Simulation summary

compound & space group & case & theory & remark & result \\
\hline
beta-Al$_{2}$Ca$_{3}$N$_{4}$ & - & Al antisite on the Ca site, Wyckoff 4e, x = 0, y = 0.1, z = 0.25 & r2SCAN with HSE06 band edges & - & (+1/0) level relative to the valence band maximum 2.87 eV; (+1/0) level's depth below the conduction band minimum 0.88 eV; (0/-1) level relative to the valence band maximum 3.32 eV; (0/-1) level's depth below the conduction band minimum 0.43 eV \\
SrBi$_{6}$O$_{20}$P$_{4}$ & P$\bar{1}$ & missing O atom, on the 2i (0.32, 0.91, 0.9) site & HSE06 hybrid DFT & - & (+2/0) level relative to the valence band maximum 2.63 eV; (+2/0) level's depth below the conduction band minimum 2.30 eV \\
ordered CdTe$_{0.5}$Se$_{0.25}$S$_{0.25}$ & I$\bar{4}$2m & Li-for-Cd substitution & r2SCAN+rVV10 with HSE06 band edges & - & (0/-1) level relative to the valence band maximum 0.07 eV; (0/-1) level's depth below the conduction band minimum 1.31 eV \\
W$_{2}$Bi$_{2}$O$_{9}$ & Pbcn & C-for-O substitution, 8d site (0.25, 0.01, 0.41) & r2SCAN with HSE06 band edges & further charges may be stable & (+4/-2) level relative to the valence band maximum 2.55 eV; (+4/-2) level's depth below the conduction band minimum 1.02 eV \\